Calculated properties

Calculations on monolayer In2S3 in the α-In2Se3 structure (in a form with sixfold metals and the middle anion moved towards a lower metal, on the polar form's lattice) with DFT-LDA (remark: not checked against measurements) yield an energy relative to the polar form of -48.70 meV per 5-atom cell.